First-principles data

When the reaction MoO2Cl2 → MoO2Cl* + Cl* at a full inhibitor layer of hexamethyldisilazane (bound by SiMe3(NHSiMe3) → SiC3H10N* + SiC3H9*; 1.3 per nm²) on clean Mo(110) surface (1.54 nm² cell) is calculated with r²SCAN+rVV10 (remark: not checked against measurements; the inhibitors move aside, over an unknown barrier), the reaction energy with the products still adsorbed, referenced to the separated reactants is -4.35 eV.
When the reaction Ru(chd)(CO)3 → Ru(chd)(CO)2* + CO* (Ru(chd)(CO)3 = tricarbonyl(1,3-cyclohexadiene)ruthenium) at a full inhibitor layer of butanal (bound by butanal → C4H7O* + ½ H2; 3.8 per nm²) on clean Ru(0001) surface (1.57 nm² cell) is calculated with rev-vdW-DF2//r²SCAN+rVV10 (remark: not checked against measurements; a product has no bond to the surface, and might desorb), the reaction energy with the products still adsorbed, referenced to the separated reactants is -0.68 eV.